## polar orthorhombic (Pca21) ZrO2 with Sr on 3.12% of the cation sites and compensating vacancies on 1.56% of the O sites, (111) film at +3% biaxial strain, one quasi-random Zr31SrO63 cell, uniform polarization reversal with the polar and spacer layers swapping roles
r²SCAN results
remark: not checked against measurements
polarization switching barrier: 14.6 meV per formula unit
end-point energy difference of the switching path (final minus initial) at fixed dopant arrangement: 8.1 meV per formula unit
half the switched polarization along c: 35.9 μC cm⁻²

## gaseous GaCl3(OMe2), name: trichloro(dimethyl ether)gallium
binary-encounter-Bethe (BEB) theory on Hartree-Fock orbitals with an ωB97M-V threshold results
remark: not checked against measurements
σ_max (total electron-impact ionization): 18.2 Å²
energy of the electron-impact ionisation cross-section maximum: 77 eV

## N on O's site in amorphous In-Ga oxide (In:Ga = 1:1), at an O site originally bonded to Ga at 1.84 Å, Ga at 1.85 Å, In at 2.18 Å
r²SCAN results
remark: a learned potential made the glass; not checked against measurements, and a related check on crystals missed; a single hole may be bound too weakly; one site in one model
U_eff: 0.76 eV

## substitutional tin (Sn_In) with additional hydrogen near the a-Al₂O₃/a-In₃GaZn₂O₈ heterointerface, 6.6 Å into the amorphous In3GaZn2O8 from interface 1
HISS results
remark: one site in one model; not checked against measurements
H binding energy with EF at the valence band edge of a-In₃GaZn₂O₈ (free-atom reference, positive = bound): 5.70 eV
binding energy of H relative to a free H atom (positive if bound), Fermi level at midgap of amorphous In₃GaZn₂O₈: 4.10 eV
binding energy Eb referenced to an isolated H atom, positive for a bound state, for the Fermi level at the conduction band minimum of amorphous In₃GaZn₂O₈: 2.51 eV

## Ge-H cleavage reaction between the OH⁻ anion and SiGe in aqueous media (cluster model: GeH(SiH₃)(OH)-H), 3 further explicit waters, etchant at 1 mol/L, associative path
ωB97M-V/SMD//B3LYP-D4 results
remark: this method missed its lab check; rough, as its top isn't a saddle; ωB97M-V's barriers for Ge and SiGe are far above those from measured etch rates
Gibbs free energy barrier at 25 °C (largest rise from the reactants or any preceding minimum): 99.6 kJ/mol
lg(k/s⁻¹) per bond from Eyring theory at 25 °C and c(etchant) = 1 mol/L: -4.7
Eyring log(k2/M⁻¹ s⁻¹) per bond at 25 °C and infinite dilution: -4.7

## wurtzite AlN (space group P6₃mc), Clᵢ, charge +1
GGA-PBEsol results
distance between Cl and its nearest N neighbour: 1.71 angstrom
Cl–N stretching force constant for the nearest N atom: 16.7 eV/Å²
distance between Cl and its nearest Al neighbour: 2.14 angstrom
Cl–Al stretching force constant for the nearest Al atom: 11.2 eV/Å²
Cl–Al distance to the 2nd nearest Al atom: 2.22 angstrom
k_stretch(Cl–Al) for the 2nd closest Al atom to Cl: 8.0 eV/Å²

## single Al atom adsorbed on the H-passivated Si(100)-2×1 surface with one H per dimer atom
transition-state theory on PBEsol with r²SCAN+rVV10's prefactor results
remark: the same calculation in r2SCAN+rVV10 missed its lab check on barriers
per-path rate constant for hopping in the lowest-barrier direction at 25 °C: 5.7e+10 s⁻¹
per-path rate constant for hopping in the lowest-barrier direction at 100 °C: 1.2e+11 s⁻¹

## wurtzite AlN doped with 8.33% Gd on the cation sites, (0001) film at 0% biaxial strain, one quasi-random Al44Gd4N48 cell, uniform polarization reversal through the layered hexagonal structure
GGA-PBEsol results
remark: the same calculation in r2SCAN+rVV10 missed its lab check; real films switch at far lower fields
intrinsic coercive field from max. dE/dP along the path, forward switching: 32.3 MV/cm
intrinsic switching field from the maximum slope of the energy path, backward: 32.3 MV/cm

## gas-phase dissociation IrCp(NMe3) → Ir(NMe3) + Cp
B2GP-PLYP-D3(BJ)//ωB97X-D3(BJ) results
remark: not checked against measurements; spin-contaminated
bond cleavage energy at 0 K: 3.64 eV

## Cu₂O(100) with a bridging OH density of 5.6 nm⁻², as a model of the native oxide on Cu, reaction BuSH → SBu* + H* (by S-H scission; BuSH = butanethiol), 1.43 nm² cell, gas at 10 Pa
transition-state theory on r²SCAN+rVV10 results
remark: this method missed its lab check on sticking probabilities; with estimated vibrations
log10 of the prefactor of the reaction from the adsorbed state in s⁻¹ at 250 °C: 12.6
lg(k/s⁻¹) for the reaction starting from the adsorbed state, 250 °C: 7.8

## the reaction AlH* → Al* + H* on Mo(110)
harmonic transition-state theory on rev-vdW-DF2 results
remark: this method missed its lab check on barriers
log10(kf/s⁻¹) at 200 °C: 11.4
log10(kf/s⁻¹) at 300 °C: 11.7
log10(kf/s⁻¹) at 400 °C: 11.9
log10 of the reverse reaction rate per site in s⁻¹ at unit coverages and 300 °C: 9.1

## H-transfer step CH₃CH₂OH(ad) + hfac(ad) → CH₃CH₂O(ad) + hfacH(ad) on the (111) facet of Cu, Hhfac: hexafluoroacetylacetone (enol), hfac: hexafluoroacetylacetonate
harmonic transition-state theory on rev-vdW-DF2 results
remark: this method missed its lab check on barriers
log10 of the reverse reaction rate per site in s⁻¹ at unit coverages and 300 °C: 10.5

## (Be, Ti)-codoped w-GaN with Be on 4.17% and Ti on 4.17% of cation sites, stress-free, one quasi-random Ga44Be2Ti2N48 cell
r²SCAN results
remark: not checked against measurements
a: 3.175 angstrom
c-axis lattice constant: 5.160 angstrom

## aqueous oxidation of the Si-Si bond of Si(OH)-Si at a corner of a ten-atom cage cut from silicon and capped with H, as on a (111) face (a cluster model of silicon) by H2O2, 3 further explicit waters, etchant at 1 mol/L, multistep oxidation
LC-ωPBE-D3(BJ)/SMD//B3LYP-D4 results
remark: this method missed its lab check; the change with temperature is unreliable
lg(k/s⁻¹) per bond from Eyring theory at 80 °C and c(etchant) = 1 mol/L: -5.3

## amorphous In2O3, O atom (bonded to 4 In; 3.28 Å from the defect) at an O vacancy holding one H (charge +1; as H on metal; the missing O was bonded to 3 In; nearest metals In at 1.6 Å, In at 2.2 Å, In at 2.4 Å, In at 3.1 Å and In at 3.8 Å)
r²SCAN results
remark: not checked against measurements; a learned potential made the glass; includes a lasting rearrangement of the glass; without the cell's charged background, about 0.2 eV higher per unit of positive charge; with the core hole its sign may differ
initial-state O 1s binding energy relative to the average for oxygen in the defect-free film: -0.03 eV
change in the atom's initial-state O 1s binding energy on introducing the defect: -0.03 eV

## gas-phase reaction PH2(tBu) + HF → PH(tBu)F + H2
PBE0-D3(BJ) results
enthalpy change of the reaction at 298 K: -5.2 kJ/mol
entropy change of the reaction at 298 K and 1 bar: -17 J/(mol K)

## crystalline CuCl₂ (space group C2/m), etch reaction CuCl2(s) + Hacac(g) → CuCl(acac)(g) + HCl(g)
HSE06-D3(BJ)//r²SCAN+rVV10 results
remark: only r2SCAN+rVV10 has a lab check's verdict
energy change of the overall reaction per etched atom: 1.67 eV

## Pd(111) at zero adsorbate coverage, etch step CH3Cl(g) → CH3 (on 1 Pd) + Cl (on 3 Pd) (CH3Cl breaking its C-Cl bond), 1.05 nm² cell
r²SCAN+rVV10 results
remark: r2SCAN+rVV10's magnetism here may be an artefact
ZPE correction to Ea (from the adsorbed state): -0.13 eV
ΔZPE of the transition state relative to the separated reactants: -0.11 eV
zero-point correction to the adsorption energy before reaction: 0.02 eV
zero-point contribution to the reaction energy, referenced to the separated reactants and taken to the product: -0.05 eV

## Ta (space group Im-3m), free-standing 0.65 nm diameter [100] nanowire, 6 atoms per repeat
r²SCAN results
remark: not checked against measurements
per-atom excess energy E_exc vs. bulk (0 K): 1.854 eV/atom
excess energy per unit nominal surface area at 0 K: 2.65 J/m²

## gas-phase reaction Fe(CO)4(thf) → Fe(CO)4 + THF, thf: tetrahydrofuran
r²SCAN-D4//PBE0-D3(BJ) results
remark: this method missed its lab check; a ground state's spin is unsure
bond dissociation enthalpy at 298 K: 79.9 kJ/mol

## C vacancy near the interface of SiO2 on 4H-SiC(11-20), 3.8 Å into the 4H-SiC from interface 2, at a site bonded to 4 Si
TASK results
remark: one site in one model; a metastable level in HSE06; includes a wider rearrangement of the stack; the carrier is trapped on other atoms nearby; the same calculation in HSE06 missed its lab check
(-1/-2) charge transition level above the VBM of 4H-SiC: 2.17 eV

## bare Co(0001), reaction MoOCl4 → MoOCl3* + Cl* (dissociative adsorption), 0.84 nm² cell
r²SCAN+rVV10 results
transition-state interatomic distance of the Mo–Cl bond broken in the reaction: 3.18 angstrom
lower-bound estimate of the transition structure's imaginary frequency: 94 1/cm

## orthorhombic PdSi (space group Pnma)
r²SCAN + defect scattering theory results
remark: not checked against measurements; this defect holds the excess only above a site fraction of about 2e-02 at 400 °C
dilute-limit residual resistivity increase per at.% of excess Si, off-stoichiometry accommodated by Si antisites on the Pd sublattice: 32.2 μΩ cm

## aqueous cleavage of the Si-O bond of Si(OH)2-O in the ring Si(OH)2O(Si(OH)2O) (a cluster model of strained SiO2) by water, 3 further explicit waters, in pure water, associative path
PBE0-D3(BJ)/SMD//B3LYP-D4 results
remark: this method missed its lab check; the change with temperature is unreliable
common logarithm of the transition-state theory (TST) rate per bond per second in pure water at 80 °C: 9.9
common logarithm of the transition-state theory (TST) rate per bond per second in pure water at 160 °C: 9.1

## β-Ga2O3 (space group C2/m), interstitial O, charge -2, Cs symmetry, atom: the defect's O, with 4 Ga and 3 O as neighbours
PBEsol at r²SCAN's lattice results
ωE (stiffest axis, all other atoms clamped, 80-site cell, 1 k-point): 493 1/cm

## reaction SiH₂F₂ + H₂O₂ → H₂O + SiHF₂(OH) in aqueous solution, undissociated molecules at 1 mol/L in pure water, no explicit solvent
ωB97M-V/SMD//B3LYP-D4 results
remark: checked against only a few measurements
ΔG at 25 °C: -453.9 kJ/mol
ΔE_rxn (electronic): -470.4 kJ/mol

## first transition state in the aqueous cleavage of the Al-O bond of [Al(OH)3-OSi(OH)3]⁻ (a cluster model of a silicate of Al) by H2O2 (keeping its O-O bond), 3 further explicit waters, etchant at 1 mol/L, a path on which the metal first binds the new group; at this point: Al-O forms and 3 H transfers
B3LYP-D4/C-PCM results
r(Al–O_leaving): 1.844 angstrom
imag. freq. (abs. value): 829 1/cm
d(Al–O) of the forming bond: 2.021 angstrom
angle θ between the incipient bond and the bond to the leaving group (LG): 175 °

## cubic RhAl (space group Pm-3m), Co_Al
GGA-PBEsol results
μ_Co of the defect atom (local, > 0 if aligned with the cell moment): 1.72 Bohr magnetons

## rhombohedral Ni₃Pb₂S₂ (space group R-3m), r2SCAN structure
PBEsol + Boltzmann transport with a constant mean free path results
remark: the same calculation in r2SCAN missed its lab check
ordinary Hall coefficient R0 at 295 K in a weak field parallel to a (negative for electron-like carriers): -5.20 ×10⁻¹⁰ m³/C
ordinary weak-field Hall coefficient at 295 K with the field along the c axis (negative for electron-like carriers): -3.13 ×10⁻¹⁰ m³/C
direction-averaged ordinary low-field Hall coefficient RH at 295 K (negative for electrons): -4.51 ×10⁻¹⁰ m³/C

## gaseous Al(CH3)2Cp
ωB97X-D3(BJ) results
dipole moment: 0.93 D

## O vacancy with added 2 H near the interface of HfO2/SiO2 on Si0.75Ge0.25(001) strained to Si, 0.1 Å into the amorphous SiO2 from interface 1, the upper (001) face of Si0.75Ge0.25 against SiO2
r²SCAN results
remark: one site in one model; not checked against measurements
energy of reaction for passivation, with the atomic chemical potential fixed by H₂ molecules and EF at the centre of the Si₀.₇₅Ge₀.₂₅ band gap (negative if energy is released): -0.14 eV

## the gas-phase reaction Mo(NtBu)2(NMe2)2 + H2O → Mo(NtBu)2(NMe2)(OH) + HNMe2
PBE0-D3(BJ) results
remark: not checked against measurements
enthalpy change of the reaction at 298 K: -13.3 kJ/mol
entropy change of the reaction at 298 K and 1 bar: 26 J/(mol K)